Computed values

| Compound | Symmetry | Method | Remark | Formation enthalpy [eV per atom] |
|---|---|---|---|---|
| Sc₄Co | I4/m, no. 87 | PET-OMat-S (machine-learned potential) | - | -0.14 |
| VRe₇ | P4/mmm, no. 123 | TPSS | doubtful: it includes the strain energy of another functional's geometry | 0.11 |
| Ru₅RhCo₁₀ | C222, no. 21 | DFT (PBEsol) | - | 0.13 |
| Sn2Hg2SeTe3 | C2/m | PET-MAD-S 1.6 (machine-learned potential) | - | -0.21 |
| NiPSiO | Pmc2₁, no. 26 | DFT (PBEsol) | - | -0.97 |
| Nb₂Au₄Cd₃ | P3̄m1, no. 164 | DFT (PBEsol) | - | 0.00 |
| TaNi₆Ge | P4/mmm, no. 123 | DFT (PBEsol) | - | -0.35 |
| BaAuGe₃ | I4mm, no. 107 | MACE-MPA-0 (machine-learned potential) | - | -0.45 |
| Zr₄Ir₂Co | R3̄m, no. 166 | r2SCAN meta-GGA | - | -0.69 |
| Ta₃Ir₄Ag | P4/mmm, no. 123 | MACE-MPA-0 (machine-learned potential) | - | -0.38 |
| V5PtC2 | Immm | HSE06 hybrid DFT | - | -0.57 |
| Hf₅Al₂N₃ | R3̄m, no. 166 | HSE06 hybrid DFT | - | -1.26 |
| La₂SiO₂ | I4/mmm, no. 139 | MACE-MPA-0 (machine-learned potential) | - | -2.42 |
| SrAu₃Ni₂ | P6/mmm, no. 191 | RPA@PBEsol | doubtful: it includes the strain energy of another functional's geometry | -0.25 |
| Ba₅In | P4/mmm, no. 123 | PET-OMat-S (machine-learned potential) | - | -0.15 |
| SnZn3S2Se2 | Cmm2 | r2SCAN meta-GGA | - | -0.67 |